According to OFR2, the Al_Ti^× defect (next to 3 Al, 3 Cu and 6 Ti) in Ti2CuAl3 intermetallic (P3m1) (24-atom supercell, referenced to the pure elements) (remark: doubtful: it includes the strain energy of another functional's geometry) has an E_form of -0.40 eV.
At the DFT (r2SCAN) level, the (001) surface of CaRhSn2 (Cmcm) (11.2 Å film) shows a vacuum work function of 4.12 eV.
According to DFT (LDA), a slab model of the (110) surface of gallium monoxide (GaO) (~9 Å thick, outermost Ga replaced by Al) has a vacuum work function of 4.70 eV.
At the SevenNet-l3i5 (machine-learned potential) level, Cu substituting for Pt in La6Ir2PtNi (R3) (1 in 4) shows an energy of substitution of 2.28 eV.
At the DFT (r2SCAN) level, the In_Zn defect in YZnGe (yttrium zinc germanide) (P6_3/mmc) (doped with 6.25% indium) shows a density of states N(E) averaged over approximately EF ± 0.4 eV of 0.249 states/eV per atom.
As measured, AgInSe2 (chalcopyrite, I-42d) has a band gap of 1.2 eV (direct). According to hybrid DFT (HSE06), silver indium selenide (AgInSe2) (P2_1) has a calculated band gap of 0.63 eV.
According to r²SCAN-L, a (100)-oriented surface of BaGa2Ge2 (barium gallium germanide) (I4/mmm) (film thickness 17.8 Å) has a density of states N(E) averaged over approximately EF ± 0.2 eV of 0.382 states/eV per atom.
At the TASK level, the Zn_In defect (site 3 of 5) in In5Ga3N8 (indium gallium nitride) (Pm) (1 out of 10) shows a calculated largest energy gap near the Fermi level of 1.091 eV and a calculated energy gap between occupied and unoccupied states of 0.000 eV.
According to MACE-MPA-0+D3(BJ) (machine-learned potential), a (100)-oriented surface of ZrTi2GeO8 (Cmm2) (film thickness 9.7 Å) has an E_surf of 1.01 J/m2.
At the DFT (r2SCAN) level, the (100) surface of Cu5GaAl2 (I4/mmm) (10.5 Å film) shows a density of states N(E) averaged over approximately EF ± 0.2 eV of 0.280 states/eV per atom.
According to hybrid DFT (HSE06), a (100)-oriented surface of NbAu intermetallic (Cmme) (film thickness 7.2 Å) (remark: doubtful: it includes the strain energy of another functional's geometry) has an E_surf of 1.76 J/m2.
At the hybrid DFT (HSE06) level, the Pt_Ir defect in IrNiCu2Al4 intermetallic (Cmm2) (1 out of 4) shows a density of states N(E) averaged over approximately EF ± 0.4 eV of 0.216 states/eV per atom.
At the MS-PBEl level, a neutral Fe-on-P antisite in ScFe2CP (Cmcm) (30-atom cell) shows a density of states N(E) averaged over approximately EF ± 0.4 eV of 0.557 states/eV per atom.
According to DFT (r2SCAN), a (010)-oriented surface of Ca2PdCuAl4 intermetallic (Amm2) (film thickness 4.2 Å) has a vacuum work function of 3.08 eV.
At the DFT-PBEsol level, a (11-20)-oriented surface of Co4Pd intermetallic (R-3m) (film thickness 7.6 Å) shows a net magnetization of 1.45 μ_B/atom.
At the hybrid DFT (HSE06) level, a (010)-oriented surface of Sc6AsS5 (C2/m) (film thickness 11.0 Å) shows a calculated band gap of 0.00 eV.